Task: estimate the r2SCAN result for an O atom (bonded to 2 In and 1 Ga; to 2 In and 2 Ga without the defect; 3.14 Å from the defect) at interstitial H (charge -1; as H on metal; nearest metals Ga at 1.6 Å, In at 1.9 Å, Ga at 2.9 Å, Ga at 3.3 Å and In at 3.6 Å) in indium gallium oxide (amorphous, 1 In per 2 Ga) (remark: such values missed their lab check; a learned potential made the glass; usually not the lowest form at this charge).
Answer: C_Q(¹⁷O) 5.05 MHz and asymmetry η$_Q$ of the quadrupole coupling tensor 0.31